Computed values

Within PBEsol, Sc₂InN₃ (I4/mmm) ((001) biaxial strain, ε = +1.5%) is found to have a calculated band gap of 0.5 eV.
Lu (P63/mmc) (+2% uniaxial strain along [0001]) was studied in WC, where its DOS near EF (about ±0.2 eV) equals 1.678 states/eV per atom and its average Fermi velocity equals 3.143 10⁵ m/s.